Computed values

| Compound | System | Functional | Remark | ΔΔE_ads vs. clean surface (positive = weaker binding) [eV] |
|---|---|---|---|---|
| HCO adsorbed on Ru(0001) precovered with hexafluoroacetylacetonate at 1.3 per nm² | 1.59 nm² cell, hfac: hexafluoroacetylacetonate | RPBE//rev-vdW-DF2 | the same calculation in rev-vdW-DF2 missed its lab check on clean surfaces; an adsorbed state may be short-lived; the clean surface's cell may differ in width | 0.01 |